{"formula": "ZnInAsSe", "sg": "R3m, no. 160", "case": "point defect Cd(Zn), 1 in every 7 substituted", "xc": "mTASK", "calculated widest gap in the density of states around EF [eV]": 1.389, "calculated energy gap between occupied and unoccupied states [eV]": 1.389}
{"formula": "GeSiS3", "sg": "P21/c", "case": "sheet, 2 layers", "xc": "LDA", "E_vac − E_CBM [eV]": 3.88}
{"formula": "SrNiAl2(11-20) surface", "sg": "R-3m, no. 166", "case": "film thickness 6.3 Å", "xc": "r2SCAN", "remark": "doubtful", "D(E) averaged from about 0.2 eV below to about 0.2 eV above EF [states/eV per atom]": 0.751}
{"formula": "IrO2", "sg": "P42/mnm", "case": "neutral O vacancy, 24-atom cell, Ir-rich", "xc": "SevenNet-0 (machine-learned potential)", "formation enthalpy [eV]": 1.95}
{"formula": "TaTi2Cr3P3", "sg": "Amm2, no. 38", "xc": "HSE06", "D(E) averaged from about 0.4 eV below to about 0.4 eV above EF [states/eV per atom]": 0.196}
{"formula": "Ta2MoCo", "sg": "P4/mmm, no. 123", "xc": "EAM (force field)", "G_Hill [GPa]": 64.39, "aggregate Young's modulus Y (VRH) [GPa]": 172.8, "stiffness matrix element C11 [GPa]": 231.7, "stiffness matrix element C12 [GPa]": 158.4, "stiffness matrix element C13 [GPa]": 154.9, "stiffness matrix element C33 [GPa]": 243.1}
{"formula": "MoBiO4(010) surface", "sg": "Pnc2, no. 30", "case": "film thickness 8.1 Å", "xc": "r2SCAN", "magnetization M [Bohr magnetons per atom]": 0.17}
{"formula": "Sc4Au2CuGa", "sg": "R-3m", "xc": "r2SCAN", "D(E) averaged from about 0.2 eV below to about 0.2 eV above EF [states/eV per atom]": 0.608}
{"formula": "ZrFeNi2Pd2", "sg": "Imm2", "xc": "EAM (force field)", "remark": "doubtful: the cell and its end members may not have kept one structure", "ZrFeNi4–ZrFePd4 mixing energy (F-43m endmembers as reference) [meV/atom]": 54.34}
{"formula": "cubic RbCdF3", "sg": "Pm-3m", "case": "Ga substituting for Cd, 1 in 7", "xc": "HSE06", "calculated widest gap in the density of states around EF [eV]": 4.906, "calculated energy gap between occupied and unoccupied states [eV]": 0.000}
{"formula": "Ba4Ni", "sg": "Fdd2, no. 43", "xc": "r2SCAN", "D(E) averaged from about 0.4 eV below to about 0.4 eV above EF [states/eV per atom]": 0.940}
{"formula": "ScZrRuGa", "sg": "P4mm, no. 99", "xc": "HSE06", "D(E) averaged from about 0.4 eV below to about 0.4 eV above EF [states/eV per atom]": 0.237}